First-principles data

Crystal, Case, Method, Remark, "Decadic logarithm of the reverse reaction rate constant, k in s⁻¹, at 250 °C"
bare (110) face of tungsten, "reaction Hf(NEtMe)4 → C12H31HfN4* + H* (by C-H scission; Hf(NEtMe)4 = tetrakis(ethylmethylamido)hafnium) at a full inhibitor layer of butanethiol (bound by BuSH → C4H9* + S* + ½ H2; 2.7 per nm²), less one molecule per cell,, 1.48 nm² surface unit cell, gas-phase pressure of 10 Pa", transition-state theory on optB88-vdW//r2SCAN+rVV10, "not checked against measurements; a product has no bond to the surface, and might desorb; with estimated vibrations", 11.3
bare (0001) face of ruthenium, "reaction HfCp(NMe2)3 → C11H22HfN3* + H* (by C-H scission; HfCp(NMe2)3 = (cyclopentadienyl)tris(dimethylamido)hafnium) at a full inhibitor layer of HCOOH (bound by HCOOH → CHO2* + ½ H2; 7.6 per nm²), less one molecule per cell,, 1.57 nm² surface unit cell, gas-phase pressure of 10 Pa", transition-state theory on optB88-vdW//r2SCAN+rVV10, "not checked against measurements; a product has no bond to the surface, and might desorb; an unconfirmed saddle; the inhibitors move aside, over an unknown barrier; with estimated vibrations", 11.6